Zr2ZnN (150) surface (Cmcm, No. 63) / RPBE / adsorption energy of H by RPBE -0.63 eV / adsorption energy of OH by RPBE -1.554 eV / adsorption energy of H less that of OH by RPBE 0.93 eV